Sc3Zn4Si2 [P-62m], (10-10) surface, 16.7 Å film by r2SCAN+D3(BJ)-ATM => density of states N(E) averaged over approximately E$_F$ ± 0.2 eV 0.343 states/eV per atom